First-principles data

r2SCAN-D4//ωB97X-D3(BJ) predicts that the gas-phase DEA channel ZnH(CH=CH2) + e⁻ → C2H3⁻ + ZnH (remark: not checked against measurements) has a thermodynamic threshold (T = 0 K) of 2.75 eV.
PBE0-D3(BJ)//ωB97X-D3(BJ) predicts that the gas-phase ion-pair formation e⁻ + SnH(OMe)3 → SnH(OMe)2⁻ + OCH3⁺ (rearranged) + e⁻ (remark: not checked against measurements) has a thermodynamic threshold (T = 0 K) of 7.91 eV.
r2SCAN-D4//ωB97X-D3(BJ) gives the gas-phase dissociative electron attachment e⁻ + GaMe2(Me-amd) → GaMe(Me-amd) + CH3⁻ (Me-amd: N,N'-dimethylacetamidinato) (remark: not checked against measurements) a thermodynamic threshold (T = 0 K) of 3.17 eV.
PBE0-D3(BJ)//ωB97X-D3(BJ) predicts that the ion-pair channel e⁻ + Ti(SiH3)4(g) → Ti(SiH3)3⁺(g, rearranged) + SiH3⁻(g) + e⁻ (remark: not checked against measurements) has a thermodynamic threshold (T = 0 K) of 5.80 eV.
r2SCAN-D4//ωB97X-D3(BJ) predicts that the gas-phase dissociative electron attachment e⁻ + Si(nPr)(OMe)3 → Si(nPr)(OMe)2⁻ + OCH3 (remark: not checked against measurements) has a thermodynamic threshold (T = 0 K) of 3.87 eV.
PBE0-D3(BJ)//ωB97X-D3(BJ) predicts that the gas-phase dissociative ionization e⁻ + GeH(OMe)3 → GeH(OMe)2 + OCH3⁺ (rearranged) + 2 e⁻ (remark: not checked against measurements) has a thermodynamic threshold (T = 0 K) of 11.01 eV.
B2GP-PLYP-D3(BJ)//ωB97X-D3(BJ) gives the gas-phase electron-impact dissociative ionization C2F3Cl + e⁻ → F⁺ + CFClCF + 2e⁻ (parent molecule: chlorotrifluoroethylene) (remark: this method's mean absolute error is over its lab check's limit) a thermodynamic threshold (T = 0 K) of 22.74 eV.
B2GP-PLYP-D3(BJ)//ωB97X-D3(BJ) gives the gas-phase ion-pair formation e⁻ + SiH3Et → SiH3⁻ + C2H5⁺ + e⁻ (remark: not checked against measurements) a thermodynamic threshold (T = 0 K) of 10.35 eV.
r2SCAN-D4//ωB97X-D3(BJ) gives ZnCl2⁻ formation from gaseous ZnCl2(C2H4) by electron-induced dipolar dissociation with loss of C2H4⁺ (remark: not checked against measurements) a thermodynamic threshold (T = 0 K) of 9.33 eV.
ωB97M-V//ωB97X-D3(BJ) gives the gas-phase electron-impact dissociative ionization TiOI2 + e⁻ → O⁺ + TiI2 + 2e⁻ (remark: not checked against measurements; unsure, as CCSD(T) disagrees) a thermodynamic threshold (T = 0 K) of 19.93 eV.
CCSD(T)//ωB97X-D3(BJ) gives SnHI⁻ formation by electron attachment to gas-phase SnHI2 with loss of a neutral iodine atom (remark: not checked against measurements) a thermodynamic threshold (T = 0 K) of -0.31 eV.
PBE0-D3(BJ)//ωB97X-D3(BJ) predicts that the gas-phase dissociative ionization e⁻ + Sb(SiMe3)3 → Sb(SiMe3)2 + SiMe3⁺ + 2 e⁻ (remark: not checked against measurements) has a thermodynamic threshold (T = 0 K) of 8.97 eV.